First-principles data

N on Si's site at the 90° Shockley partial in Si (Fd-3m) (Burgers vector 1/6⟨112⟩, line along ⟨110⟩, glide plane (111), core structure: glide set, with the single-period reconstruction, one defect per 15.4 Å of line) was studied in r2SCAN, where its nearest-neighbor distance of N at the dislocation core, charge state 0 equals 1.82 Å, its net atomic charge of N at the dislocation core from Löwdin population analysis, charge state 0 equals -0.88 e, its Hirshfeld magnetic moment of N at the dislocation core in charge state 0 equals 0.02 μB, its lowest-energy site to core center distance (q = 0) equals 1.8 Å and its Voronoi excess volume, before segregation, of its most favourable core site at charge 0 equals 0.0 %. Substitutional N on the Si site at the Si-core 30° Shockley partial in the basal plane of silicon carbide (P63mc) (4H polytype, Burgers vector 1/3⟨1-100⟩, line along ⟨11-20⟩, glide plane (0001), core structure: glide set, with its core atoms paired along the line, one defect per 12.3 Å of line) was studied in r2SCAN, where its nearest-neighbor distance of N at the dislocation core, charge state 0 equals 1.53 Å, its net atomic charge of N at the dislocation core from Löwdin population analysis, charge state 0 equals -0.39 e, its Hirshfeld magnetic moment of N at the dislocation core in charge state 0 equals 0.14 μB, its lowest-energy site to core center distance (q = 0) equals 0.7 Å and its Voronoi excess volume, before segregation, of its most favourable core site at charge 0 equals 11.6 %.